Computed values

Formula & Space group & System & Functional & Result \\
\hline
CaSrZrSnO6 & F-43m & - & r2SCAN+rVV10 & volume 14 Å³ per atom \\
SiO2 & C2/c & -0.75% uniaxial strain along [100] & DFT-r2SCAN & distance from oxygen to the furthest atom in its first coordination sphere 1.617 Å \\